* Cr2FeGaN in P4/mmm: rMS-RPBEl (remark: doubtful) formation enthalpy -0.12 eV per atom
* BaSr2Mg3O6 in C2: optB86b-vdW computed lowest direct bandgap 3.314 eV